DFT results

1. PtPdIn [C2/m], under +5.4% shear between [010] and [001]: DFT (r2SCAN) (remark: without LO-TO splitting) ω_max(Γ) 189 cm-1
2. Cd₃HgS₃Se [P3m1]: Stillinger-Weber (force field) (remark: without LO-TO splitting) ω_max(Γ) 370 cm-1
3. LiPbCl₃ [Pm]: DFT (r2SCAN) (remark: without LO-TO splitting) ω_max(Γ) 353 cm-1
4. Pd₄Se [P4̄2₁c]: PET-OMAD-S (machine-learned potential) (remark: without LO-TO splitting) ω_max(Γ) 234 cm-1
5. Cd3ZnTe3S [Pmm2], +2% uniaxial strain along [001], other dimensions held: DFT (PBEsol) (remark: without LO-TO splitting) ω_max(Γ) 248 cm-1
6. HfZrO4 [Pc]: DFT (r2SCAN) (remark: without LO-TO splitting) ω_max(Γ) 734 cm-1
7. HfAgCu [I4mm]: DFT (r2SCAN) (remark: without LO-TO splitting) ω_max(Γ) 178 cm-1
8. Zn2SnSiAs4 [I-42m], -1.6% biaxial strain in the (001) plane: hybrid DFT (HSE06) (remark: without LO-TO splitting) ω_max(Γ) 427 cm-1
9. V2NiSi2 [P4/mbm]: DFT (PBEsol) (remark: without LO-TO splitting) ω_max(Γ) 535 cm-1
10. cubic titanium disulphide [Fd3̄m], -1.5% biaxial strain parallel to (110): DFT (r2SCAN) (remark: without LO-TO splitting) ω_max(Γ) 390 cm-1
11. PbSi2CGe2 [P3m1], +1% biaxial strain in the (11-20) plane: DFT (PBEsol) (remark: without LO-TO splitting) ω_max(Γ) 715 cm-1
12. Ba₂CoAgC [P4/mmm], at 1.5 GPa: MACE-MPA-0 (machine-learned potential) (remark: without LO-TO splitting) ω_max(Γ) 667 cm-1
13. niobium digermanide [I4/mmm], at the lattice parameters of VGe₂: DFT (LDA) (remark: without LO-TO splitting) ω_max(Γ) 262 cm-1
14. Cs2TlVSe4 [I-42m], -2.25% uniaxial strain along [110]: DFT (PBEsol) (remark: without LO-TO splitting) ω_max(Γ) 381 cm-1
15. germanium(IV) selenide [I4̄2d], -1.5% biaxial strain parallel to (110): DFT (PBEsol) (remark: without LO-TO splitting) ω_max(Γ) 293 cm-1
16. In₄AsSb₃ [Pmm2]: DFT (LDA) (remark: without LO-TO splitting) ω_max(Γ) 210 cm-1
17. diarsenic triselenide [C2/m], under uniaxial strain of +1.5% in the [100] direction: r2SCAN+D3(BJ) (remark: without LO-TO splitting) ω_max(Γ) 252 cm-1
18. Rb₃SeO₄H [P4̄3m], at the lattice parameters of Cs₃SeO₄H: DFT (PBEsol) (remark: without LO-TO splitting) ω_max(Γ) 799 cm-1
19. RbAcSe₂ [P6₃/mmc]: SevenNet-0 (machine-learned potential) (remark: without LO-TO splitting) ω_max(Γ) 159 cm-1
20. NaAlAsH [P6₃mc], at 6 GPa: DFT (PBEsol) (remark: without LO-TO splitting) ω_max(Γ) 1702 cm-1
21. Te₂Se [P6₃mc], under uniaxial strain of +2% in the [11̄00] direction: DFT (LDA) (remark: without LO-TO splitting) ω_max(Γ) 192 cm-1
22. ZnIn₂Cl₄ [C2/m]: optPBE-vdW (remark: without LO-TO splitting) ω_max(Γ) 251 cm-1
23. HfTa3Ga4Sb4 [I4mm]: PET-MAD-S 1.6 (machine-learned potential) (remark: without LO-TO splitting) ω_max(Γ) 231 cm-1
24. Mo₂CrS₂Se₄ [P3m1], -2% biaxial strain parallel to (0001): r2SCAN+rVV10 (remark: not the ground state; doubtful; without LO-TO splitting) ω_max(Γ) 489 cm-1
25. MgH₄O₂Cl₂ [C2/m]: r2SCAN+D3(BJ) (remark: without LO-TO splitting) ω_max(Γ) 3605 cm-1
26. Hf3MoRu2 [P4/mmm]: PET-OMAD-S (machine-learned potential) (remark: without LO-TO splitting) ω_max(Γ) 220 cm-1
27. InAl₂GaBAs₅ [Cm], +2% biaxial strain parallel to (001): DFT (PBEsol) (remark: without LO-TO splitting) ω_max(Γ) 580 cm-1
28. Sc₂InGaO₆ [P3̄m1]: MACE-MPA-0+D3(BJ) (machine-learned potential) (remark: without LO-TO splitting) ω_max(Γ) 610 cm-1
29. Cd₂Mg₂SSe₃ [P3m1]: DFT (LDA) (remark: without LO-TO splitting) ω_max(Γ) 359 cm-1
30. chalcopyrite GaAlAs₂ [I4̄2d]: DFT (PBEsol) (remark: without LO-TO splitting) ω_max(Γ) 358 cm-1
31. ScI3 [R-3], +3% biaxial strain in the (0001) plane, other dimensions held: r2SCAN+D3(BJ) (remark: without LO-TO splitting) ω_max(Γ) 245 cm-1
32. Sr2ZnO2Cl2 [I4/mmm]: SevenNet-l3i5 (machine-learned potential) (remark: without LO-TO splitting) ω_max(Γ) 476 cm-1